Calculated properties

Calculations on diffusion of the pair of substitutional As and a vacancy on Si sites along the coincidence interface of C54 TiSi2(001) with Si-terminated 3C-SiC(111) (matched at 3:7 surface cells, rotated by 10.7°, SiC strained by 1.6% and 1%, with a the shortest axis and c the longest) with DFT (PBEsol) (remark: the same calculation in r2SCAN missed its lab check; an idealized interface) yield an energy of the defect at the boundary minus that of the same defect in bulk TiSi₂ of -1.89 eV. With DFT (PBEsol), we obtain for diffusion of the interstitial B along the (131) twin boundary in C54 TiSi2 (with a the shortest axis and c the longest) (remark: not checked against measurements) an energy of the defect at the boundary minus that of the same defect in bulk TiSi₂ of -0.30 eV.